First-principles data

| compound | symmetry | system | theory | remark | smallest-magnitude principal value of the ¹¹⁹Sn hyperfine tensor [MHz] | principal ¹¹⁹Sn hyperfine coupling constant of intermediate magnitude [MHz] | principal ¹¹⁹Sn hyperfine coupling constant of largest magnitude [MHz] |
|---|---|---|---|---|---|---|---|
| tetragonal rutile stannic oxide | - | V$_{Sn}$ defect, charge -3, spin 1/2, about C1 symmetry, nucleus: Sn with 6 O at 2.01 to 2.08 Å, 2.06 Å from the atom with the most spin | hybrid DFT (HSE06) | the isotropic part lacks core polarization | 233 | 241 | 253 |
| InGaZnO4 | P2/m | Sn on Ga's site next to interstitial F, Ga and Zn ordered in rows, charge +1, spin 1/2, about Cs symmetry, nucleus: Sn with 5 O at 2.01 to 2.11 Å and 1 F at 2.07 Å, part of the defect, 4.28 Å from the atom with the most spin | hybrid DFT (HSE06) | the isotropic part lacks core polarization | 20.0 | 22.5 | 22.5 |